DFT results

A surface Mo atom (bonded to 10 Mo, and to 2 O of the adsorbate; 0.2 Å above the adsorbate-free surface's top heavy atom) beside intact adsorbed Ru(acac)3 on clean Mo(110) surface (surface coverage 0.65 nm⁻²) was studied in PBEsol ΔSCF on r²SCAN+rVV10 geometries (remark: its lab check passed, but had no case like this; partly dissociated, with a bond stretched by over 18%; at best metastable, as a reacted form is lower), where its Mo 3d5/2 binding energy (referenced to the Fermi level, calibrated to one measured line) equals 228.00 eV and its XPS chemical shift of Mo 3d5/2 from the substrate component equals 0.10 eV.